Computed values

GaInO4Zn in R3m, rhombohedral, Ce-on-Ga substitution; HSE06; nearest-neighbor Ce-O distance (charge state +1): 2.12 angstrom; displacement of Ce from the lattice site in charge state +1: 0.07 angstrom; nearest-neighbor Ce-O distance (charge state 0): 2.19 angstrom; displacement of Ce from the lattice site in charge state 0: 0.09 angstrom
a-SiO2 with a surface OH coverage of 4.1 per nm², Mo(CO)6 adsorbed on a full inhibitor layer of butylphosphonic acid (bound by BuPO3H2 + OH* → PC4H10O3* + H2O; 3.4 per nm²), 1.45 nm² periodic slab model; transition-state theory on ωB97M-V//r2SCAN+rVV10 (remark: not checked against measurements; one patch of a glass that a learned potential made; the slab has a lower form; with estimated vibrations); Arrhenius Ea for molecular desorption at 250 °C: 0.67 eV; decadic logarithm of the molecular desorption rate constant in s⁻¹ at 150 °C: 8.4; decadic logarithm of the molecular desorption rate constant in s⁻¹ at 250 °C: 10.0; decadic logarithm of the molecular desorption rate constant in s⁻¹ at 350 °C: 11.0
AlBr2 adsorbed on the Mo (111) facet; r2SCAN+rVV10//rev-vdW-DF2 (remark: the same calculation in rev-vdW-DF2 missed its lab check; some starts fell apart, so it may be short-lived); reaction energy of formation from solid aluminum, gaseous HBr and gaseous H2: -5.58 eV
Hf(OtBu)4 adsorbed on hydroxylated monoclinic HfO2(-111), with 2.3 terminal OH and 2.3 bridging OH per nm², associative (non-dissociative) adsorption at 0.57 nm⁻²; r2SCAN+rVV10; d_min(Hf_ads-O_surf): 2.21 angstrom; d_min(O_ads-Hf_surf): 2.17 angstrom; largest change in d(Hf–O) from the free to the adsorbed molecule: 0.243 angstrom; largest change in d(C–O) from the free to the adsorbed molecule: 0.066 angstrom; maximum change in C–C bond length upon adsorption: 0.011 angstrom